| Compound | System | Functional | Remark | Result |
|---|---|---|---|---|
| adsorbed SiCl<sub>2</sub> on Si-terminated Mo<sub>5</sub>Si<sub>3</sub>(110) | - | rev-vdW-DF2 | - | nearest surface Mo distance from adsorbate Si 2.50 Å; intramolecular Cl–Si bond length of the adsorbed species 2.10 Å |
| adsorbed SiHOH on Si-terminated Mo<sub>3</sub>Si(110) | - | rev-vdW-DF2 | some starts fell apart, so it may be short-lived | nearest surface Mo distance from adsorbate Si 2.43 Å; shortest bond from adsorbate Si to surface Si 2.48 Å; nearest surface Mo distance from adsorbate H 1.82 Å; intramolecular O–H bond length of the adsorbed species 0.97 Å; intramolecular O–Si bond length of the adsorbed species 1.65 Å; intramolecular Si–H bond length of the adsorbed species 1.71 Å |
| SiH<sub>4</sub> adsorbed on Mo(110) already carrying 5.3 Cl adatoms per square nanometre | 1.12 nm² of surface per periodic cell | rev-vdW-DF2 | the layer rearranges into a higher form than its reference, and a lower one may exist; it may split as it lands | nearest surface Mo distance from adsorbate Si 2.50 Å; nearest surface Mo distance from adsorbate H 1.82 Å; longest Si-H bond length in the adsorbate 1.74 Å |